PET-OMAD-S (machine-learned potential) run on TaAs (Cmcm) finished: enthalpy of formation = -0.5 eV/atom
GGA-PBEsol run on monoclinic Al2CaMg2N4 (Cm, monoclinic), neutral Al vacancy (site 2 of 2), 27 atoms per supercell finished: total spin magnetic moment of the cell = 2.993 μ_B, largest on-site spin moment = 0.495 μ_B
MACE-MPA-0 (machine-learned potential) run on Ti3CN2 (P4/nmm), (100) surface, 9.0 Å film finished: surface energy γ = 2.9 J m-2
vdW-DF-C09 run on trigonal Au2CoInPd (P3m1, trigonal), neutral In-on-Au antisite defect (11-fold site), 30 atoms per supercell finished: electronic density of states near the Fermi level (within about 0.4 eV) = 1.029 states/eV per atom, degree of spin polarisation around EF = -1.05 %, total spin magnetic moment of the cell = 0.353 μ_B, largest on-site spin moment = 1.858 μ_B